{"compound": "BaRbSb", "space_group": "P63/mmc", "method": "r2SCAN+rVV10", "total magnetic moment per atom [μB/atom]": 0.00}
{"compound": "In2TeS", "space_group": "R3m", "method": "DFT-HSE06", "theoretical minimum direct band gap [eV]": 1.15}
{"compound": "strontium subnitride (Sr2N)", "space_group": "R-3m", "method": "DFT-r2SCAN", "formation energy from the elements [eV/atom]": -0.68}
{"compound": "BaYCuS3", "space_group": "Cmcm", "method": "DFT-HSE06", "theoretical minimum direct band gap [eV]": 2.37}